Computed values

CCSD(T)//ωB97X-D3(BJ) predicts that the gas-phase ion-pair formation e⁻ + MoMeCl → MoMe⁺ + Cl⁻ + e⁻ (remark: not checked against measurements) has a thermochemical reaction threshold ΔE(0 K) of 7.84 eV. ωB97M-V//ωB97X-D3(BJ) predicts that the gas-phase ion-pair formation e⁻ + Si(O)H2 → SiH2⁺ + O⁻ + e⁻ (remark: not checked against measurements) has a thermochemical reaction threshold ΔE(0 K) of 13.77 eV. r²SCAN-D4//ωB97X-D3(BJ) gives the gas-phase ion-pair formation e⁻ + AsH2(SiMe3) → AsH(SiMe3)⁺ (rearranged) + H⁻ + e⁻ (remark: not checked against measurements) a thermochemical reaction threshold ΔE(0 K) of 9.77 eV. ωB97M-V//ωB97X-D3(BJ) gives the gas-phase dissociative ionization e⁻ + Zr(OMe)4(OH2) → Zr(OMe)3(OH2)⁺ + OCH3 + 2 e⁻ (remark: not checked against measurements) a thermochemical reaction threshold ΔE(0 K) of 9.36 eV. CCSD(T)//ωB97X-D3(BJ) gives the gas-phase dissociative electron attachment e⁻ + AlEt2Cl → AlEtCl⁻ + C2H5 (remark: not checked against measurements) a thermochemical reaction threshold ΔE(0 K) of 1.67 eV. PBE0-D3(BJ)//ωB97X-D3(BJ) predicts that the gas-phase ion-pair formation e⁻ + Si(NHSiMe3) → Si⁻ + NHSiMe3⁺ (rearranged) + e⁻ (remark: not checked against measurements) has a thermochemical reaction threshold ΔE(0 K) of 8.74 eV. ωB97M-V//ωB97X-D3(BJ) predicts that the electron-induced heterolytic cleavage C$_2$F$_5$COF → CF$_3$CF$_2$CO⁺ + F⁻ in the gas phase (parent molecule: pentafluoropropionyl fluoride) (remark: not checked against measurements) has a thermochemical reaction threshold ΔE(0 K) of 10.23 eV. PBE0-D3(BJ)//ωB97X-D3(BJ) gives the gas-phase dissociative ionization e⁻ + BCl2(OtBu) → BCl2 + OtBu⁺ (rearranged) + 2 e⁻ (remark: not checked against measurements) a thermochemical reaction threshold ΔE(0 K) of 11.51 eV. B2GP-PLYP-D3(BJ)//ωB97X-D3(BJ) gives dissociative electron ionisation of an isolated BCl(NH$_2$)$_2$ molecule into BCl(NH$_2$)⁺, neutral NH$_2$ and 2 outgoing electrons (remark: not checked against measurements) a thermochemical reaction threshold ΔE(0 K) of 12.25 eV. ωB97M-V//ωB97X-D3(BJ) predicts that the gas-phase dissociative ionization e⁻ + BHMe → BH + CH3⁺ + 2 e⁻ (remark: not checked against measurements) has a thermochemical reaction threshold ΔE(0 K) of 13.30 eV. CCSD(T)//ωB97X-D3(BJ) gives the process e⁻ + IrCl(PF$_3$) → IrCl + PF$_3$⁻ (dissociative attachment, gas phase) (remark: not checked against measurements) a thermochemical reaction threshold ΔE(0 K) of 2.88 eV. PBE0-D3(BJ)//ωB97X-D3(BJ) gives the gas-phase dissociative electron attachment e⁻ + GaMe3(NCMe) → GaMe3⁻ + MeCN (NCMe: acetonitrile) (remark: not checked against measurements) a thermochemical reaction threshold ΔE(0 K) of 0.56 eV. r²SCAN-D4//ωB97X-D3(BJ) predicts that the gas-phase dissociative ionization e⁻ + BMe2(OH) → BMe(OH)⁺ + CH3 + 2 e⁻ (remark: not checked against measurements) has a thermochemical reaction threshold ΔE(0 K) of 10.37 eV. r²SCAN-D4//ωB97X-D3(BJ) predicts that the gas-phase dissociative electron attachment e⁻ + ZnMe(tBu) → ZnMe⁻ + tBu (remark: not checked against measurements) has a thermochemical reaction threshold ΔE(0 K) of 1.56 eV. ωB97M-V//ωB97X-D3(BJ) gives the gas-phase dissociative ionization e⁻ + RhMe(CO)3 → Rh(CO)3 + CH3⁺ + 2 e⁻ (remark: not checked against measurements) a thermochemical reaction threshold ΔE(0 K) of 12.15 eV. r²SCAN-D4//ωB97X-D3(BJ) predicts that the gas-phase dissociative electron attachment e⁻ + MgH(iPr) → Mg(iPr)⁻ + H (remark: not checked against measurements) has a thermochemical reaction threshold ΔE(0 K) of 1.95 eV.